Calculated properties

At the r2SCAN level, CuTi2O5 [C2/c] shows a centroid of the Cu-projected phonon DOS of 193 1/cm, a centroid of the Ti-projected phonon DOS of 310 1/cm and a centroid of the O-projected phonon DOS of 431 1/cm.
According to r2SCAN, Sr2LaPtO6 (strontium lanthanum platinum oxide) [P2_1/c] has a centroid of the Sr-projected phonon DOS of 120 1/cm, a centroid of the La-projected phonon DOS of 141 1/cm, a centroid of the Pt-projected phonon DOS of 199 1/cm and a centroid of the O-projected phonon DOS of 366 1/cm.
At the r2SCAN+rVV10 level, BaAg2SnTeS3 [P1] shows a centroid of the Ag-projected phonon DOS of 70 1/cm, a centroid of the Ba-projected phonon DOS of 75 1/cm, a centroid of the Sn-projected phonon DOS of 142 1/cm, a centroid of the Te-projected phonon DOS of 104 1/cm and a centroid of the S-projected phonon DOS of 214 1/cm.
According to r2SCAN, Ba5V3O12F [P6_3/m] has a centroid of the Ba-projected phonon DOS of 99 1/cm, a centroid of the V-projected phonon DOS of 423 1/cm, a centroid of the O-projected phonon DOS of 401 1/cm and a centroid of the F-projected phonon DOS of 195 1/cm.
At the r2SCAN level, trigonal chromium(III) sulfide shows a centroid of the Cr-projected phonon DOS of 227 1/cm and a centroid of the S-projected phonon DOS of 275 1/cm.
At the r2SCAN level, SrAgScS3 (strontium silver scandium sulfide) [P2_1/m] shows a centroid of the Ag-projected phonon DOS of 95 1/cm, a centroid of the Sr-projected phonon DOS of 104 1/cm, a centroid of the Sc-projected phonon DOS of 196 1/cm and a centroid of the S-projected phonon DOS of 222 1/cm.
At the r2SCAN level, K2CdO2 (potassium cadmium oxide) [Pbcn] shows a centroid of the K-projected phonon DOS of 133 1/cm, a centroid of the Cd-projected phonon DOS of 121 1/cm and a centroid of the O-projected phonon DOS of 309 1/cm.
At the r2SCAN+U level, CsMnF4 (cesium manganese fluoride) [P4/n] shows a centroid of the Cs-projected phonon DOS of 61 1/cm, a centroid of the Mn-projected phonon DOS of 302 1/cm and a centroid of the F-projected phonon DOS of 269 1/cm.